First-principles data

compound	case	theory	remark	lg of the reactive collision probability at the surface at 400 °C
amorphous MoO3 with 4.1 OH per nm² (a model of molybdenum's native oxide)	reaction O-H* + MoO2Cl2 → O-MoO2Cl* + HCl at a full inhibitor layer of pyridine (bound by pyridine → C5H4N* + H*; 2.0 per nm²), less one molecule per cell,, 1.46 nm² cell, gas at 10 Pa	transition-state theory on HSE06-D3(BJ)//r²SCAN+rVV10	not checked against measurements; a lower path may exist; from a constrained structure, not a true saddle; one patch of a glass that a learned potential made; the constraint may raise the top; with estimated vibrations	-7.1
a-SiO$_2$ slab with 4.1 surface OH per nm²	reaction [C8H17O3P]H* + MoCl5 → [C8H17O3P]MoCl4* + HCl at a full inhibitor layer of octylphosphonic acid (bound by OctPO3H2 + OH* → PC8H18O3* + H2O; 4.1 per nm²), 1.45 nm² surface unit cell, gas-phase pressure of 10 Pa	transition-state theory on HSE06-D3(BJ)//r²SCAN+rVV10	not checked against measurements; a higher saddle may lie on the way; no saddle was found; one patch of a glass that a learned potential made; the products lie above the transition state; the slab has a lower form; with estimated vibrations	-11.0